DFT results

Formula  Space group  Functional  Result
AgBiMgTe3  P21/m  HSE  calculated least direct gap 0.24 eV; calculated band gap with spin-orbit coupling 0.00 eV
Ga₃Pt₄PdCa₂  P4̄m2, no. 115  r²SCAN  plasma frequency 3.67 eV; rms Fermi velocity 4.40 ×10⁵ m/s; resistivity times mean free path 18.1 ×10⁻¹⁶ Ω m²; lowest plasma frequency 3.44 eV; highest plasma frequency 3.78 eV; resistivity times mean free path along best axis 17.7 ×10⁻¹⁶ Ω m²